First-principles data

formula  symmetry  system  method  electron affinity χ [eV]
(11-20)-oriented Ga7Te10 surface  R32  top layer 2 Te, then 2 Ga and Te, from the bulk band edges  r²SCAN+rVV10  4.2
(10-10)-oriented BaAlSiH surface  P3m1  top layer Ba, then Si, from the bulk band edges  HSE06 hybrid DFT  1.0
(001)-oriented BaP4Te2 surface  Pnma  top layer Te, then P, P, BaTe and 2 P, from the bulk band edges  HSE06 hybrid DFT  3.6
(11-1)-oriented Ca5(BO3)3F surface  Cm  top layer Ca2OF, then O, from the bulk band edges  HSE06 hybrid DFT  0.0
(110)-oriented Mg2AsN3 surface  Cmc21  top layer N, then MgAsN, from the bulk band edges  HSE06 hybrid DFT  2.3
(001)-oriented ordered CuAlSe0.5S1.5 surface  C2  top layer Cu, then Se, from the bulk band edges  r2SCAN meta-GGA  3.3
(101)-oriented Cd2OSe surface  I-42d  top layer a half layer of Cd, then Se, from the bulk band edges  HSE06 hybrid DFT  5.3
(100)-oriented As2Se2S surface  C2/m  top layer Se, then As, from the bulk band edges  r²SCAN+rVV10  4.5
(110)-oriented Ca2TiO4 surface  Pnma  top layer 2 O, then TiO, from the bulk band edges  HSE06 hybrid DFT  2.0
(001)-oriented C18H32MnN2O8P2 surface  P-1  top layer H, then CH4, C3H2 (out of C3H3), 2 H (out of H2N), PO (out of HPO) and O, from the bulk band edges  r²SCAN+rVV10  3.9
(001)-oriented YPSe3S surface  P-1  top layer Se, then SeS, from the bulk band edges  r²SCAN+rVV10  4.5
(111)-oriented La3Os2O10 surface  C2/m  top layer a half layer of O, then O, O, La, OsO, O and O, from the bulk band edges  r2SCAN meta-GGA  4.9
(010)-oriented manganese(IV) selenite surface  P21/c  top layer O, then O, Se, O and Mn, from the bulk band edges  HSE06 hybrid DFT  7.2
(10-10)-oriented Ba3TeS2 surface  P-3m1  top layer a half layer of BaTe, then BaS, from the bulk band edges  r²SCAN+rVV10  2.6
MgZn7O8  P3m1  (10-10) surface, ending in MgZnO2 over Zn2O2, from the bulk band edges  HSE06 hybrid DFT  3.7
Cu2MgSnTe4  I-4  (103) surface, ending in Sn over Te, from the bulk band edges  r²SCAN+rVV10  4.8